Task: estimate the r2SCAN+U result for CaNbWO₆ (Pc, no. 7).
Answer: E above hull 100 meV per atom and theoretical density 6.04 g/cm3

Task: estimate the r2SCAN meta-GGA result for RhCuZn2 (P4/mmm).
Answer: Rh 4d contribution to N(EF) in states per eV per Rh atom 0.29, Cu 3d contribution to N(EF) in states per eV per Cu atom 0.034 and Zn 3d contribution to N(EF) in states per eV per Zn atom 0.006

Task: estimate the r2SCAN meta-GGA result for CaCu₂Ga₅ (Immm, no. 71).
Answer: bare plasma frequency ωpl 5.66 eV, Fermi velocity vF (rms) 9.19 ×10⁵ m/s, ρ·λ 14.7 ×10⁻¹⁶ Ω m², lowest plasma frequency ωp 4.89 eV, plasma frequency along the direction where it is highest 6.66 eV and ρλ along the most favorable axis 10.9 ×10⁻¹⁶ Ω m²

Q: What does r2SCAN meta-GGA give for Sc₃Ru₃GaGe₂ (P6̄2m, no. 189)?
A: The Sc 3d electron count per atom (filled states) is 1.9, the mean energy of the filled scandium 3d states measured from the Fermi level is -1.97 eV, the Ru 4d electron count per atom (filled states) is 7.4, the mean energy of the filled ruthenium 4d states measured from the Fermi level is -1.98 eV, the Ga 4s electron count per atom (filled states) is 1.1 and the mean energy of the filled gallium 4s states measured from the Fermi level is -7.16 eV.

Q: What does r2SCAN meta-GGA give for Ba₂AgAu₂ (C2/m, no. 12)?
A: The average Bader volume per Ba atom is 29.2 Å³, the average Bader volume per Ag atom is 27.2 Å³ and the average Bader volume per Au atom is 34.9 Å³.

Q: What does r2SCAN+rVV10 give for Rb₂NbBr₂Cl₄ (I4/mmm, no. 139)?
A: The effective mass of electrons is 2.10 m₀.

Q: What does r2SCAN+rVV10 give for C₁₄H₁₆S₄ (P1̄, no. 2)?
A: The effective mass of electrons is 4.20 m₀.

Task: estimate the r2SCAN meta-GGA result for SrTeO4 (I41/a).
Answer: bulk modulus B 74 GPa

Q: What does r2SCAN meta-GGA give for K2RuONCl5 (Pnma)?
A: The conduction-band density-of-states effective mass is 11 m₀, the conduction-band effective DOS at 300 K is 9.1e+20 per cm³, the gap to the next-higher conduction band is 0.00 eV, the mh* is 13 m₀, the mh* (DOS) is 11 m₀ and the 300 K effective density of valence-band states NV is 9.7e+20 per cm³.

Q: What does r2SCAN+U give for PbCo2V2O8 (I41cd)?
A: The mn* parallel to the (001) plane is 6.5 m₀ and the electron effective mass along c is 9.9 m₀.

Q: What does r2SCAN meta-GGA give for TlLaCr₂O₈ (P4/nnc, no. 126)?
A: The principal component of the electric field gradient at the thallium site is 6.55 ×10²¹ V/m², the Tl quadrupolar asymmetry parameter ηQ is 0.00, the principal component of the electric field gradient at the lanthanum site is 7.79 ×10²¹ V/m², the La quadrupolar asymmetry parameter ηQ is 0.00, the La quadrupolar coupling magnitude is 38.8 MHz and the highest NQR transition frequency for La is 8.32 MHz.

Q: What does r2SCAN meta-GGA give for Na₃Mn₂TaS₆ (C2/m, no. 12)?
A: The net magnetic moment μ is 0.00 μB/atom.

Q: What does HSE06 hybrid DFT give for Tl₂HfI₆ (R3̄, no. 148)?
A: The calculated bandgap energy is 2.91 eV.

Task: estimate the r2SCAN meta-GGA result for Ba₃GeO₅ (R3m, no. 160).
Answer: mn* parallel to the (001) plane 0.43 m₀ and electron effective mass along c 0.46 m₀

Task: estimate the r2SCAN+U result for CaNiPd₃O₈ (R3̄m, no. 166).
Answer: average Bader charge of Ca 1.65 e, average Bader charge of Ni 1.36 e, average Bader charge of Pd 1.45 e and average Bader charge of O -0.92 e

Q: What does r2SCAN meta-GGA give for RuIr₄Ga₅ (P4/mmm, no. 123)?
A: The Ga 4p electron count per atom (filled states) is 2.1 and the mean energy of the filled gallium 4p states measured from the Fermi level is -5.26 eV.

Task: estimate the r2SCAN meta-GGA result for CrPt₆Al (P4/mmm, no. 123).
Answer: bare intraband plasma frequency ħω_p 4.70 eV, smallest eigenvalue of the unscreened plasma frequency tensor 4.42 eV, lowest plasmon excitation energy 22.03 eV, plasmonic quality factor −ε1/ε2 at 633 nm 0.02, opaque-surface solar absorptance α_sol 36 % and visible light transmittance of a 10 nm film 16 %

Task: estimate the r2SCAN meta-GGA result for SmZnSn (P6₃/mmc, no. 194) (remark: metallic, and in good metals electrons carry most of the heat).
Answer: bulk modulus divided by modulus of rigidity 1.41, longitudinal elastic wave velocity (vl) 4.18 km s⁻¹, transverse speed of sound 2.53 km s⁻¹, mean sound velocity vm 2.79 km s⁻¹, Debye temperature 288 K and minimum lattice contribution to the thermal conductivity 0.62 W/mK

Task: estimate the r2SCAN meta-GGA result for Fe₄Pd₅Cu (P4/mmm, no. 123).
Answer: reflectivity at 450 nm 59 %, reflectivity at 550 nm 60 %, reflectivity at 633 nm 61 % and reflectivity at 650 nm 62 %

Q: What does r2SCAN+rVV10 give for Ta₄MoS₁₀ (Cm, no. 8)?
A: The Ta 5d electron count per atom (filled states) is 3.8, the Mo 4d electron count per atom (filled states) is 5.1, the mean energy of the filled molybdenum 4d states measured from the Fermi level is -2.93 eV, the S 3p electron count per atom (filled states) is 4.4 and the mean energy of the filled sulfur 3p states measured from the Fermi level is -3.32 eV.

Task: estimate the r2SCAN+U result for Cs₂LiV₃F₁₂ (R3̄, no. 148).
Answer: bulk modulus divided by modulus of rigidity 1.81, longitudinal elastic wave velocity (vl) 4.53 km s⁻¹, transverse speed of sound 2.55 km s⁻¹, mean sound velocity vm 2.84 km s⁻¹, Debye temperature 339 K and minimum lattice contribution to the thermal conductivity 0.86 W/mK

Task: estimate the r2SCAN meta-GGA result for LiAlAs₂O₇ (C2, no. 5).
Answer: principal component of the electric field gradient at the lithium site 0.21 ×10²¹ V/m², Li quadrupolar asymmetry parameter ηQ 0.75, Li quadrupolar coupling magnitude 0.199 MHz, highest NQR transition frequency for Li 0.109 MHz, principal component of the electric field gradient at the aluminum site 0.56 ×10²¹ V/m² and Al quadrupolar asymmetry parameter ηQ 0.16

Task: estimate the r2SCAN+rVV10 result for CsPrSiTe4 (P21/m).
Answer: principal component of the electric field gradient at the cesium site 4.42 ×10²¹ V/m², Cs quadrupolar asymmetry parameter ηQ 0.55, Cs quadrupolar coupling magnitude 0.366 MHz, highest NQR transition frequency for Cs 0.076 MHz, principal component of the electric field gradient at the silicon site -0.54 ×10²¹ V/m² and Si quadrupolar asymmetry parameter ηQ 0.30

Task: estimate the r2SCAN+rVV10 result for C₁₀H₂I₂O₂S₂ (P2₁/c, no. 14).
Answer: O quadrupolar coupling magnitude 10.9 MHz, highest NQR transition frequency for O 3.25 MHz, principal component of the electric field gradient at the sulfur site 16.5 ×10²¹ V/m², S quadrupolar asymmetry parameter ηQ 0.42, S quadrupolar coupling magnitude 27.6 MHz and highest NQR transition frequency for S 14.2 MHz